transition-state theory on r²SCAN+rVV10 predicts that the reaction AlMe3 → C3H8Al* + H* (by C-H scission; AlMe3 = trimethylaluminium) at a full inhibitor layer of acetic acid (bound by AcOH → C2H3O2* + ½ H2; 7.4 per nm²) on clean W(110) surface (1.48 nm² cell, gas at 10 Pa) (remark: not checked against measurements; the inhibitors move aside, over an unknown barrier; with estimated vibrations) has a log10 of the prefactor of the reaction from the adsorbed state in s⁻¹ at 250 °C of 13.1 and a base-10 logarithm of the unimolecular rate constant from the adsorbed state in s⁻¹ at 250 °C of -21.6. transition-state theory on r²SCAN+rVV10 predicts that the reaction imidazole → N2C3H3* + H* (by N-H scission, opening one of the surface's Si-O bonds) on a-SiO₂ slab with 4.1 surface OH per nm² (1.45 nm² cell, gas at 10 Pa) (remark: this method missed its lab check on sticking probabilities; one patch of a glass that a learned potential made; the slab has a lower form; with estimated vibrations) has a log10 of the prefactor of the reaction from the adsorbed state in s⁻¹ at 250 °C of 11.4 and a base-10 logarithm of the unimolecular rate constant from the adsorbed state in s⁻¹ at 250 °C of -10.0. transition-state theory on r²SCAN+rVV10 gives the reaction [C4H7O2]* + Ru(EtCp)2 → EtCp* + [C4H7O2]Ru(EtCp) (Ru(EtCp)2 = bis(ethylcyclopentadienyl)ruthenium) at a full inhibitor layer of butanoic acid (bound by nPrCOOH + NH2* → C4H7O2* + NH3; 4.3 per nm²) on amorphous Si₃N₄ film surface with NH₂ and NH site densities of 4.3 and 4.3 nm⁻², respectively (1.16 nm² cell, gas at 10 Pa) (remark: not checked against measurements; from a constrained structure, not a true saddle; its edge-sharing tetrahedra may be unusually reactive; one patch of a glass that a learned potential made; the slab has a lower form; with estimated vibrations) a log10 of the prefactor of the reaction from the adsorbed state in s⁻¹ at 250 °C of 12.9 and a base-10 logarithm of the unimolecular rate constant from the adsorbed state in s⁻¹ at 250 °C of -66.9. transition-state theory on r²SCAN+rVV10 gives the reaction O-H* + Mo(NtBu)2(NMe2)2 → O-Mo(NtBu)2(NMe2)* + HNMe2 (Mo(NtBu)2(NMe2)2 = bis(tert-butylimido)bis(dimethylamido)molybdenum) at a full inhibitor layer of ethanol (bound by EtOH + OH* → C2H5O* + H2O; 5.4 per nm²), less one molecule per cell, on amorphous Al2O3 with 7.2 OH per nm² (1.11 nm² cell, gas at 10 Pa) (remark: not checked against measurements; crowded by its periodic images; from a constrained structure, not a true saddle; one patch of a glass that a learned potential made; the slab has a lower form; the top may be a constrained point on the way into the layer; with estimated vibrations) a log10 of the prefactor of the reaction from the adsorbed state in s⁻¹ at 250 °C of 8.1 and a base-10 logarithm of the unimolecular rate constant from the adsorbed state in s⁻¹ at 250 °C of -13.8. transition-state theory on r²SCAN+rVV10 gives the reaction [C2H5S]* + HfCp(NMe2)3 → NMe2* + [C2H5S]Hf(C5H5)(NMe2)2 (HfCp(NMe2)3 = (cyclopentadienyl)tris(dimethylamido)hafnium) at a full inhibitor layer of ethanethiol (bound by EtSH → C2H5S* + ½ H2; 6.3 per nm²) on clean Ru(0001) surface (1.57 nm² cell, gas at 10 Pa) (remark: not checked against measurements; a structure isn't fully relaxed; an inhibitor lifts off the surface, over an unknown barrier; from a constrained structure, not a true saddle; with estimated vibrations) a log10 of the prefactor of the reaction from the adsorbed state in s⁻¹ at 250 °C of 8.4 and a base-10 logarithm of the unimolecular rate constant from the adsorbed state in s⁻¹ at 250 °C of -43.2.